Calculated properties

an In0.5625Al0.4375As0.125P0.875/InxAl1−xP (x = 0.375) heterostructure on a (001) GaAs0.8125P0.1875 substrate was studied in HSE06 + spin-orbit coupling, where its conduction-band edge of In0.375Al0.625P above that of In0.5625Al0.4375As0.125P0.875 equals -0.122 eV, its valence-band edge of In0.5625Al0.4375As0.125P0.875 above that of In0.375Al0.625P equals 0.255 eV, its calculated energy gap of In0.5625Al0.4375As0.125P0.875 equals 2.059 eV and its calculated energy gap of In0.375Al0.625P equals 2.192 eV. an In0.625Ga0.375As0.5P0.5/InP heterostructure on a (001) InP substrate was studied in HSE06 + spin-orbit coupling, where its conduction-band edge of InP above that of In0.625Ga0.375As0.5P0.5 equals 0.126 eV, its valence-band edge of In0.625Ga0.375As0.5P0.5 above that of InP equals 0.279 eV, its calculated energy gap of In0.625Ga0.375As0.5P0.5 equals 0.980 eV and its calculated energy gap of InP equals 1.384 eV. Within HSE06 + spin-orbit coupling, an InxAl1−xSb (x = 0.375)/InxAl1−xAs (x = 0.8125) heterostructure on a (001) GaSb substrate is found to have a conduction-band edge of In0.8125Al0.1875As above that of In0.375Al0.625Sb of -1.156 eV, a valence-band edge of In0.375Al0.625Sb above that of In0.8125Al0.1875As of 0.524 eV, a calculated energy gap of In0.375Al0.625Sb of 1.180 eV and a calculated energy gap of In0.8125Al0.1875As of 0.548 eV. In0.75Al0.25As/InP on InP(001) was studied in HSE06 + spin-orbit coupling, where its conduction-band edge of InP above that of In0.75Al0.25As equals 0.122 eV, its valence-band edge of In0.75Al0.25As above that of InP equals 0.384 eV, its calculated energy gap of In0.75Al0.25As equals 0.878 eV and its calculated energy gap of InP equals 1.384 eV. Within HSE06 + spin-orbit coupling, an InxAl1−xAs (x = 0.3125)/InAs1−xPx (x = 0.375) heterostructure on a (110) InP substrate is found to have a conduction-band edge of InAs0.625P0.375 above that of In0.3125Al0.6875As of -0.639 eV, a valence-band edge of In0.3125Al0.6875As above that of InAs0.625P0.375 of -0.268 eV, a calculated energy gap of In0.3125Al0.6875As of 1.633 eV and a calculated energy gap of InAs0.625P0.375 of 0.726 eV. a HgxCd1−xTe (x = 0.0625)/CdxMg1−xTe (x = 0.625) heterostructure on a (001) CdTe substrate was studied in HSE06 + spin-orbit coupling, where its conduction-band edge of Cd0.625Mg0.375Te above that of Hg0.0625Cd0.9375Te equals 0.435 eV, its valence-band edge of Hg0.0625Cd0.9375Te above that of Cd0.625Mg0.375Te equals 0.262 eV, its calculated energy gap of Hg0.0625Cd0.9375Te equals 1.134 eV and its calculated energy gap of Cd0.625Mg0.375Te equals 1.831 eV. In the lab, the interface of GaSb with InAs shows a conduction band offset of 0.88 eV (in size) and a valence band offset of 0.51 eV (in size). GaSb/InAs on Al0.5Ga0.5Sb(001) was studied in HSE06 + spin-orbit coupling, where its conduction-band edge of InAs above that of GaSb equals -0.850 eV, its valence-band edge of GaSb above that of InAs equals 0.538 eV, its calculated energy gap of GaSb equals 0.533 eV and its calculated energy gap of InAs equals 0.221 eV. Within HSE06 + spin-orbit coupling, a ZnxMg1−xS (x = 0.0625)/ZnSe heterostructure on a (001) GaAs substrate is found to have a conduction-band edge of ZnSe above that of Zn0.0625Mg0.9375S of -0.510 eV, a valence-band edge of Zn0.0625Mg0.9375S above that of ZnSe of -1.553 eV, a calculated energy gap of Zn0.0625Mg0.9375S of 4.382 eV and a calculated energy gap of ZnSe of 2.318 eV. an InxAl1−xAs (x = 0.875)/AlP1−xSbx (x = 0.8125) heterostructure on a (001) Al0.9375Ga0.0625Sb substrate was studied in HSE06 + spin-orbit coupling, where its conduction-band edge of AlP0.1875Sb0.8125 above that of In0.875Al0.125As equals 0.982 eV, its valence-band edge of In0.875Al0.125As above that of AlP0.1875Sb0.8125 equals -0.118 eV, its calculated energy gap of In0.875Al0.125As equals 0.356 eV and its calculated energy gap of AlP0.1875Sb0.8125 equals 1.221 eV. Within HSE06 + spin-orbit coupling, an AlxGa1−xSb (x = 0.75)/In0.4375Ga0.5625As0.125Sb0.875 heterostructure on a (001) GaSb substrate is found to have a conduction-band edge of In0.4375Ga0.5625As0.125Sb0.875 above that of Al0.75Ga0.25Sb of -0.714 eV, a valence-band edge of Al0.75Ga0.25Sb above that of In0.4375Ga0.5625As0.125Sb0.875 of -0.370 eV, a calculated energy gap of Al0.75Ga0.25Sb of 1.350 eV and a calculated energy gap of In0.4375Ga0.5625As0.125Sb0.875 of 0.266 eV. an AlAs/ZnSe heterostructure on a (110) Ge substrate was studied in HSE06 + spin-orbit coupling (remark: this method failed a lab check: barrier for electrons), where its conduction-band edge of ZnSe above that of AlAs equals -0.171 eV. Hg0.0625Zn0.9375Te/MgSe0.75Te0.25 on ZnTe(001) was studied in HSE06 + spin-orbit coupling, where its conduction-band edge of MgSe0.75Te0.25 above that of Hg0.0625Zn0.9375Te equals -0.068 eV, its valence-band edge of Hg0.0625Zn0.9375Te above that of MgSe0.75Te0.25 equals 1.219 eV, its calculated energy gap of Hg0.0625Zn0.9375Te equals 1.778 eV and its calculated energy gap of MgSe0.75Te0.25 equals 2.929 eV. an InAs/Al0.3125Ga0.6875P0.0625Sb0.9375 heterostructure on a (001) GaSb substrate was studied in HSE06 + spin-orbit coupling, where its conduction-band edge of Al0.3125Ga0.6875P0.0625Sb0.9375 above that of InAs equals 1.128 eV, its valence-band edge of InAs above that of Al0.3125Ga0.6875P0.0625Sb0.9375 equals -0.422 eV, its calculated energy gap of InAs equals 0.263 eV and its calculated energy gap of Al0.3125Ga0.6875P0.0625Sb0.9375 equals 0.968 eV. a NaTaO3/PbSnO3 heterostructure on a (001) GdScO3 substrate was studied in a dielectric-dependent hybrid + spin-orbit coupling (remark: this method failed a lab check: barrier for electrons), where its conduction-band edge of PbSnO3 above that of NaTaO3 equals -0.281 eV. AlAs0.8125Sb0.1875/In0.125Al0.4375Ga0.4375As on InP(001) was studied in HSE06 + spin-orbit coupling, where its conduction-band edge of In0.125Al0.4375Ga0.4375As above that of AlAs0.8125Sb0.1875 equals -0.091 eV, its valence-band edge of AlAs0.8125Sb0.1875 above that of In0.125Al0.4375Ga0.4375As equals -0.102 eV, its calculated energy gap of AlAs0.8125Sb0.1875 equals 1.491 eV and its calculated energy gap of In0.125Al0.4375Ga0.4375As equals 1.298 eV. a KTaO3/SrHfO3 heterostructure on a (001) KTaO3 substrate was studied in a dielectric-dependent hybrid + spin-orbit coupling (remark: this method failed a lab check: barrier for electrons), where its conduction-band edge of SrHfO3 above that of KTaO3 equals 2.366 eV. an AlxGa1−xAs (x = 0.8125)/AlxGa1−xAs (x = 0.4375) heterostructure on a (001) Al0.4375Ga0.5625As substrate was studied in HSE06 + spin-orbit coupling, where its conduction-band edge of Al0.4375Ga0.5625As above that of Al0.8125Ga0.1875As equals 0.154 eV, its valence-band edge of Al0.8125Ga0.1875As above that of Al0.4375Ga0.5625As equals -0.221 eV, its calculated energy gap of Al0.8125Ga0.1875As equals 1.977 eV and its calculated energy gap of Al0.4375Ga0.5625As equals 1.910 eV. a KNbO3/SrZrxSn1−xO3 (x = 0.5) heterostructure on a (001) SrZr0.5Sn0.5O3 substrate was studied in a dielectric-dependent hybrid + spin-orbit coupling (remark: this method failed a lab check: barrier for electrons), where its conduction-band edge of SrZr0.5Sn0.5O3 above that of KNbO3 equals 3.106 eV. Within HSE06 + spin-orbit coupling, ZnSe0.5Te0.5/CdS0.9375Te0.0625 on InP(001) is found to have a conduction-band edge of CdS0.9375Te0.0625 above that of ZnSe0.5Te0.5 of -0.942 eV, a valence-band edge of ZnSe0.5Te0.5 above that of CdS0.9375Te0.0625 of 0.794 eV, a calculated energy gap of ZnSe0.5Te0.5 of 1.938 eV and a calculated energy gap of CdS0.9375Te0.0625 of 1.790 eV. a β-AlxIn1−xGaO3 (x = 0.75)/β-AlGaO3 heterostructure on a (001) β-Ga2O3 substrate was studied in a dielectric-dependent hybrid + spin-orbit coupling, where its conduction-band edge of β-AlGaO3 above that of β-Al0.75In0.25GaO3 equals 0.484 eV, its calculated energy gap of β-Al0.75In0.25GaO3 equals 5.496 eV and its calculated energy gap of β-AlGaO3 equals 6.044 eV. β-In0.25Ga1.75O3/β-Al0.75In0.5Ga0.75O3 on β-Al0.75In0.5Ga0.75O3(001) was studied in a dielectric-dependent hybrid + spin-orbit coupling, where its conduction-band edge of β-Al0.75In0.5Ga0.75O3 above that of β-In0.25Ga1.75O3 equals 0.264 eV, its calculated energy gap of β-In0.25Ga1.75O3 equals 4.738 eV and its calculated energy gap of β-Al0.75In0.5Ga0.75O3 equals 4.942 eV. a Si1−xGex (x = 0.90625)/Si1−xGex (x = 0.59375) heterostructure on a (001) Si0.75Ge0.25 substrate was studied in HSE06 + spin-orbit coupling, where its conduction-band edge of Si0.40625Ge0.59375 above that of Si0.09375Ge0.90625 equals -0.130 eV, its valence-band edge of Si0.09375Ge0.90625 above that of Si0.40625Ge0.59375 equals 0.330 eV, its calculated energy gap of Si0.09375Ge0.90625 equals 0.634 eV and its calculated energy gap of Si0.40625Ge0.59375 equals 0.834 eV. Within HSE06 + spin-orbit coupling, a GaAs/InxAl1−xP (x = 0.75) heterostructure on a (001) GaAs substrate is found to have a conduction-band edge of In0.75Al0.25P above that of GaAs of 0.198 eV, a valence-band edge of GaAs above that of In0.75Al0.25P of 0.501 eV, a calculated energy gap of GaAs of 1.304 eV and a calculated energy gap of In0.75Al0.25P of 2.002 eV. Within HSE06 + spin-orbit coupling, an In0.0625Al0.125Ga0.8125N/In0.125Al0.5Ga0.375N heterostructure on a (0001) GaN substrate is found to have a conduction-band edge of In0.125Al0.5Ga0.375N above that of In0.0625Al0.125Ga0.8125N of 0.218 eV, a calculated energy gap of In0.0625Al0.125Ga0.8125N of 3.163 eV and a calculated energy gap of In0.125Al0.5Ga0.375N of 3.509 eV. Within HSE06 + spin-orbit coupling, a Si1−xGex (x = 0.65625)/Si1−xGex (x = 0.8125) heterostructure on a (001) Ge substrate is found to have a conduction-band edge of Si0.1875Ge0.8125 above that of Si0.34375Ge0.65625 of 0.171 eV, a valence-band edge of Si0.34375Ge0.65625 above that of Si0.1875Ge0.8125 of -0.084 eV, a calculated energy gap of Si0.34375Ge0.65625 of 0.737 eV and a calculated energy gap of Si0.1875Ge0.8125 of 0.824 eV. Within HSE06 + spin-orbit coupling, GaP/Al0.5625Ga0.4375P on GaP(110) is found to have a conduction-band edge of Al0.5625Ga0.4375P above that of GaP of -0.344 eV, a valence-band edge of GaP above that of Al0.5625Ga0.4375P of 0.323 eV, a calculated energy gap of GaP of 2.218 eV and a calculated energy gap of Al0.5625Ga0.4375P of 2.197 eV. Within HSE06 + spin-orbit coupling, a GaN/AlxGa1−xN (x = 0.5) heterostructure on a (0001) GaN substrate is found to have a conduction-band edge of Al0.5Ga0.5N above that of GaN of 0.559 eV, a calculated energy gap of GaN of 3.223 eV and a calculated energy gap of Al0.5Ga0.5N of 4.121 eV. Ba0.5Sr0.5ZrO3/SrSnO3 on Ba0.5Sr0.5ZrO3(001) was studied in a dielectric-dependent hybrid + spin-orbit coupling (remark: this method failed a lab check: barrier for electrons), where its conduction-band edge of SrSnO3 above that of Ba0.5Sr0.5ZrO3 equals -1.816 eV. Measurements on the interface of GaSb with AlSb find a conduction band offset of 0.49 eV (AlSb's edge is the higher) and a valence band offset of 0.4 eV (GaSb's edge is the higher, 300 K). Within HSE06 + spin-orbit coupling, AlSb/GaSb on InAs(001) is found to have a conduction-band edge of GaSb above that of AlSb of -0.363 eV, a valence-band edge of AlSb above that of GaSb of -0.446 eV, a calculated energy gap of AlSb of 1.419 eV and a calculated energy gap of GaSb of 0.610 eV. Sr0.5Pb0.5Hf0.5Ti0.5O3/SrTiO3 on SrTiO3(001) was studied in a dielectric-dependent hybrid + spin-orbit coupling (remark: this method failed a lab check: barrier for electrons), where its conduction-band edge of SrTiO3 above that of Sr0.5Pb0.5Hf0.5Ti0.5O3 equals -0.709 eV. an Al0.5625Ga0.4375P0.6875Sb0.3125/Si1−xGex (x = 0.90625) heterostructure on a (110) Ge substrate was studied in HSE06 + spin-orbit coupling (remark: this method failed a lab check: barrier for electrons), where its conduction-band edge of Si0.09375Ge0.90625 above that of Al0.5625Ga0.4375P0.6875Sb0.3125 equals -0.102 eV. Within HSE06 + spin-orbit coupling, an AlxGa1−xSb (x = 0.5)/GaSb heterostructure on a (001) GaSb substrate is found to have a conduction-band edge of GaSb above that of Al0.5Ga0.5Sb of -0.378 eV, a valence-band edge of Al0.5Ga0.5Sb above that of GaSb of -0.217 eV, a calculated energy gap of Al0.5Ga0.5Sb of 1.184 eV and a calculated energy gap of GaSb of 0.589 eV.